First-principles data

HfO2 (hafnium(IV) oxide), O primary knock-on atom (PKA), monoclinic baddeleyite structure, axes a < b < c, β = 99°, bonded to 4 Hf, 192-atom cell at 0 K, kicked about 3° off [100], 61° from pointing at a bonded neighbour, on a line that passes 1.1 Å from the O atom 2.8 Å ahead
functional: r2SCAN molecular dynamics
max. KE of any other atom (E_PKA = 11.9 eV): 2.6 eV
max. KE of any other atom (E_PKA = 14.3 eV): 3.5 eV
max. KE of any other atom (E_PKA = 17.2 eV): 3.5 eV
max. KE of any other atom (E_PKA = 20.6 eV): 2.1 eV
max. KE of any other atom (E_PKA = 24.8 eV): 2.7 eV
max. KE of any other atom (E_PKA = 29.7 eV): 3.3 eV

BN (boron nitride), N primary knock-on atom (PKA), hexagonal BN structure, bonded to 3 B, 192-atom cell at 0 K, at r2SCAN+rVV10's lattice, kicked about 3° off [11-20], 33° from pointing at a bonded neighbour, on a line that passes 0.1 Å from the N atom 2.5 Å ahead
functional: r2SCAN molecular dynamics
max. KE of any other atom (E_PKA = 35.7 eV): 6.8 eV

AlAs [F-43m], recoiling Al atom, bonded to 4 As, 144-atom cell at 0 K, kicked along [-1 -0.72 0.65], 11° from pointing at a bonded neighbour, on a line that passes 0.5 Å from the As atom 2.4 Å ahead
functional: r2SCAN molecular dynamics
max. KE of any other atom (E_PKA = 20.6 eV): 11.1 eV
max. KE of any other atom (E_PKA = 22.6 eV): 12.3 eV
max. KE of any other atom (E_PKA = 24.8 eV): 13.5 eV